Computed values

CaCu2Si (P2_1/c) by r2SCAN, quasi-harmonic to first order -> r2SCAN-calculated average linear thermal expansivity at T = 300 K 15.2 ×10⁻⁶ K⁻¹, mean linear CTE (300–1000 K, r2SCAN) 16.0 ×10⁻⁶ K⁻¹, r2SCAN Grüneisen parameter γ at 300 K 1.64, αV BT (300 K, r²SCAN) 3.82 MPa/K
Hf2Si (I4/mcm) by r2SCAN, quasi-harmonic to first order -> r2SCAN-calculated average linear thermal expansivity at T = 300 K 6.9 ×10⁻⁶ K⁻¹, mean linear CTE (300–1000 K, r2SCAN) 7.4 ×10⁻⁶ K⁻¹, r2SCAN Grüneisen parameter γ at 300 K 1.46, αV BT (300 K, r²SCAN) 3.02 MPa/K
Sn3SiO8 (Immm) by r2SCAN, quasi-harmonic to first order -> r2SCAN-calculated average linear thermal expansivity at T = 300 K 5.4 ×10⁻⁶ K⁻¹, mean linear CTE (300–1000 K, r2SCAN) 6.9 ×10⁻⁶ K⁻¹, r2SCAN Grüneisen parameter γ at 300 K 1.26, αV BT (300 K, r²SCAN) 3.36 MPa/K, r2SCAN a-axis CTE at 300 K 1.8 ×10⁻⁶ K⁻¹, r2SCAN lattice thermal expansion coefficient (1/b)(db/dT) at 300 K 8.7 ×10⁻⁶ K⁻¹
Cu2ZnSnSe2S2 (C2) by r2SCAN, quasi-harmonic to first order -> r2SCAN-calculated average linear thermal expansivity at T = 300 K 9.8 ×10⁻⁶ K⁻¹, mean linear CTE (300–1000 K, r2SCAN) 10.5 ×10⁻⁶ K⁻¹, r2SCAN Grüneisen parameter γ at 300 K 1.12, αV BT (300 K, r²SCAN) 2.01 MPa/K
L12 LaPd3 (Pm-3m) by r2SCAN, quasi-harmonic to first order -> r2SCAN-calculated average linear thermal expansivity at T = 300 K 14.6 ×10⁻⁶ K⁻¹, mean linear CTE (300–1000 K, r2SCAN) 14.9 ×10⁻⁶ K⁻¹, r2SCAN Grüneisen parameter γ at 300 K 2.33, αV BT (300 K, r²SCAN) 5.11 MPa/K
CdAl4As4S (R3m) by r2SCAN, quasi-harmonic to first order -> r2SCAN-calculated average linear thermal expansivity at T = 300 K 4.6 ×10⁻⁶ K⁻¹, mean linear CTE (300–1000 K, r2SCAN) 5.3 ×10⁻⁶ K⁻¹, r2SCAN Grüneisen parameter γ at 300 K 0.62, αV BT (300 K, r²SCAN) 0.98 MPa/K
Ta2N (P-31m) by r2SCAN, quasi-harmonic to first order -> r2SCAN-calculated average linear thermal expansivity at T = 300 K 5.0 ×10⁻⁶ K⁻¹, mean linear CTE (300–1000 K, r2SCAN) 5.83 ×10⁻⁶ K⁻¹, r2SCAN Grüneisen parameter γ at 300 K 1.74, αV BT (300 K, r²SCAN) 4.47 MPa/K [experiment: Ta2N (hexagonal): linear thermal expansion coefficient 5.22 10⁻⁶/K]
BaCa2(AsO4)2 (R-3) by r2SCAN, quasi-harmonic to first order -> r2SCAN-calculated average linear thermal expansivity at T = 300 K 14.9 ×10⁻⁶ K⁻¹, r2SCAN Grüneisen parameter γ at 300 K 1.63, αV BT (300 K, r²SCAN) 3.79 MPa/K, r2SCAN a-axis CTE at 300 K 10.9 ×10⁻⁶ K⁻¹, r2SCAN lattice thermal expansion coefficient (1/b)(db/dT) at 300 K 10.9 ×10⁻⁶ K⁻¹, αc (300 K, r²SCAN) 23.1 ×10⁻⁶ K⁻¹
Ti5InSb2 (I4/mcm) by r2SCAN, quasi-harmonic to first order -> r2SCAN-calculated average linear thermal expansivity at T = 300 K 10.2 ×10⁻⁶ K⁻¹, mean linear CTE (300–1000 K, r2SCAN) 10.9 ×10⁻⁶ K⁻¹, r2SCAN Grüneisen parameter γ at 300 K 1.69, αV BT (300 K, r²SCAN) 3.60 MPa/K
Ba2MnReO6 (Fm-3m) by r2SCAN, quasi-harmonic to first order -> r2SCAN-calculated average linear thermal expansivity at T = 300 K 11.1 ×10⁻⁶ K⁻¹, mean linear CTE (300–1000 K, r2SCAN) 11.9 ×10⁻⁶ K⁻¹, r2SCAN Grüneisen parameter γ at 300 K 1.67, αV BT (300 K, r²SCAN) 4.32 MPa/K